## TaNbO$_{5}$ [#12], -1% [010] uniaxial strain
PET-OMat-S (machine-learned potential) results
E$_{strain}$: 2.230 meV atom⁻¹
uniaxial stress σ (positive in tension): -4.353 GPa

## TaW$_{2}$S$_{5}$Se, 2D sheet
optB88-vdW results
remark: doubtful
work function φ: 5.83 eV

## Al4PSb2As [Pm]
PBE results
conduction-band effective mass: 0.34 m₀

## Sc2YN3 [Immm]
PBE results
arithmetic mean of the Voigt and Reuss shear moduli: 136.1 GPa
VRH Young's modulus: 326.4 GPa
Poisson's ratio ν$_{H}$ in the Hill approximation: 0.199
longitudinal wave velocity of the polycrystalline aggregate: 8.655 km/s
polycrystalline transverse sound velocity: 5.303 km/s
Θ$_{D}$ (elastic): 748.4 K